Q: What does ωB97M(2) with measured sublimation enthalpies give for the reaction MoO2F2(g) + 1/3 CH3CH(CH3)OH(g) → Mo(s) + CO2(g) + 1/3 H2O(g) + 2 HF(g) (remark: the same calculation in ωB97M-V missed its lab check)?
A: The reaction enthalpy at 298 K is 0.74 eV.

Q: What does ωB97M(2) with measured sublimation enthalpies and rev-vdW-DF2's formation energy of the solid give for the reaction CoH(PF3)4(g) + 2 SiH3CH3(g) → CoSi2(s) + 4 PF3(g) + 5/2 H2(g) + 2 CH4(g) (remark: the same calculation in ωB97M-V missed its lab check)?
A: The reaction enthalpy at 298 K is 1.90 eV.

Task: estimate the ωB97M-V with measured sublimation enthalpies result for the reaction Rh(EtCp)(CO)2(g) + 2 CH3OH(g) → Rh(s) + EtCpH(g) + 1/20 cyclo[C(CHCH3)CHCHCHCH](g) + 2 CO2(g) + 33/20 CH4(g) (EtCpH: 1-ethylcyclopentadiene) (remark: this method missed its lab check).
Answer: reaction enthalpy at 298 K -2.53 eV

Q: What does CCSD(T) with measured sublimation enthalpies and rev-vdW-DF2's formation energy of the solid give for the reaction ScCp2Cl(g) + 10 SiHCl3(g) → ScSi(s) + 6 SiCl4(g) + 3 SiCl2(g) + 5 C2H2(g) + 9/2 H2(g) + HCl(g)?
A: The reaction enthalpy at 298 K is 16.79 eV.

Q: What does ωB97M-V with measured sublimation enthalpies and rev-vdW-DF2's formation energy of the solid give for the reaction 3 Al(CH3CH(CH2)CH3)3(g) + 2 NiCp(NO)(g) → Ni2Al3(s) + 2 CpH(g) + 9 CH3C(CH2)CH3(g) + 7/2 H2(g) + 2 NO(g) (remark: this method missed its lab check)?
A: The reaction enthalpy at 298 K is 2.04 eV.

Q: What does CCSD(T) with measured sublimation enthalpies and rev-vdW-DF2's formation energy of the solid give for the reaction Ti(C6H6)2(g) + 2 SiCl4(g) + 7 H2(g) → TiSi2(s) + C6H6(g) + 3 C2H4(g) + 8 HCl(g)?
A: The reaction enthalpy at 298 K is 4.92 eV.

Q: What does ωB97M-V with measured sublimation enthalpies and rev-vdW-DF2's formation energy of the solid give for the reaction Ni(CH2CHCH2)2(g) + 14/15 Si3H8(g) → NiSi2(s) + 4/5 SiH3CH2CHCH2(g) + 9/5 C2H4(g) + 29/15 H2(g) (remark: this method missed its lab check)?
A: The reaction enthalpy at 298 K is -3.05 eV.

Task: estimate the ωB97M(2) with measured sublimation enthalpies result for the reaction Al(CH3CH(CH2)CH3)3(g) + 1/2 [CoCl2]2(g) → Co(s) + Al(CH3CH(CH2)CH3)Cl2(g) + 2 CH3C(CH2)CH3(g) + H2(g) (remark: the same calculation in ωB97M-V missed its lab check).
Answer: reaction enthalpy at 298 K -1.06 eV